Computed values

## KY2CuBr8 in P-1
r2SCAN+rVV10 results
Cu–Br nearest-neighbor distance: 2.29 Å
Y–Br nearest-neighbor distance: 2.68 Å
K–Br nearest-neighbor distance: 3.07 Å

## SrRhTeO6 in P-31c
r2SCAN shifted to the HSE06 gap results
ordinary index n_o at 589 nm (E ⊥ c): 2.61
c-axis refractive index at 589 nm: 1.91